r2SCAN predicts that substitutional Al on a Si site at the C54 TiSi2(001)/Ta-terminated WC-type TaN(0001) coincidence interface (one solute atom per 1.38 nm², matched at 7:19 surface cells, rotated by 4.2°, TaN strained by -1.2% and -1.8%, with a the shortest axis and c the longest) (remark: not checked against measurements; an idealized interface, with no sites tried inside the TaN; the host has moments that may be an artifact; the conductor would break within itself first) has an E_FS^seg, bulk TiSi2 substitutional site to TiSi2 fracture surface (negative if bound) of -0.76 eV.

r2SCAN gives the C54 TiSi2(001)/bcc Ta(110) coincidence interface with Ru at a substitutional Si site (one solute atom per 1.18 nm², matched at 6:15 surface cells, rotated by 10.7°, Ta strained by 1.6% and 0.2%, with a the shortest axis and c the longest) (remark: not checked against measurements; an idealized interface, with no sites tried inside the Ta; the conductor would break within itself first) an E_FS^seg, bulk TiSi2 substitutional site to TiSi2 fracture surface (negative if bound) of -2.33 eV.